DFT results

According to r2SCAN+rVV10, C17H18FeO (P1) has an electron mass (at 4° from a) of 8.4 m_e and an electron mass (at 17° from the normal to the ac plane) of 45 m_e.

According to r2SCAN, CaAlAs (Pnma) has a reflectance (450 nm) of 43 %, a reflectance (550 nm) of 39 %, a reflectance (633 nm) of 38 % and a reflectance (650 nm) of 38 %.

According to r2SCAN, SnZrSrRaO6 (F-43m) has an electrons per atom (filled shells, O 2p) of 5.1 and a band centre from the valence band top (filled shells, O 2p) of -1.70 eV.

At the r2SCAN level, SrCsH2F (P4/mmm) shows a formation energy of -1.54 eV/atom.

At the r2SCAN+rVV10 level, ReTlLiBr6 (P-31c) shows an electron mass (in the ab plane) of 4.9 m_e and an electron mass (along c) of 6.1 m_e.

According to r2SCAN, PtFe2V (P4/mmm) has a colour CIELAB (L*) of 84, a colour CIELAB (a*) of -2, a colour CIELAB (b*) of 1 and a colour CIELAB (C*) of 3.

According to r2SCAN, PdCu2Zn4 (I4/mmm) has a states at the Fermi level per eV per atom of its element (Pd 4d) of 0.18, a states at the Fermi level per eV per atom of its element (Cu 3d) of 0.069 and a states at the Fermi level per eV per atom of its element (Zn 3d) of 0.006.

At the r2SCAN level, Fe12Zr2P7 (P-6) shows a plasma frequency of 1.07 eV, a rms Fermi velocity of 1.41 ×10⁵ m/s, a resistivity times mean free path of 72.8 ×10⁻¹⁶ Ω m², a lowest plasma frequency of 0.38 eV, a highest plasma frequency of 1.78 eV and a resistivity times mean free path along best axis of 28.6 ×10⁻¹⁶ Ω m².